Calculated properties

Q: What does PBEsol + non-self-consistent spin-orbit coupling on rescaled r²SCAN geometries give for Ir [Fm-3m, No. 225] (remark: not checked against measurements)?
A: The bulk Sharvin conductance per unit area in the [011] direction at 300 K is 1.94 ×10¹⁵ S/m².

Task: estimate the RPBE on rescaled r²SCAN geometries result for RuSi [Pm-3m, No. 221] (remark: not checked against measurements).
Answer: bulk Sharvin conductance per unit area in the [011] direction at 300 K 0.441 ×10¹⁵ S/m²

Task: estimate the PBEsol result for CoAl [Pm-3m, No. 221] (remark: not checked against measurements).
Answer: bulk Sharvin conductance per unit area in the [1-21] direction at 300 K 0.447 ×10¹⁵ S/m²